First-principles data

| compound | space group | theory | absorption cross section per particle volume (C<sub>abs</sub>/V) for a small sphere immersed in water, 400 to 700 nm [μm²/μm³] | absorption cross section per particle volume (C<sub>abs</sub>/V) for a small sphere immersed in water, 700 to 1350 nm [μm²/μm³] |
|---|---|---|---|---|
| HfCoRhAl | F-43m | DFT-r2SCAN | 11 | 6.1 |